DFT results

[r2SCAN] lutetium uranium oxide (Lu2UO6) (No. 13): D_calc = 10.46 g/cm³, energy relative to competing phases = 8 meV/atom, atomisation energy per atom = 7.15 eV per atom
[r2SCAN] TaRh2 (Pnma), (210) surface: workfunction = 4.80 eV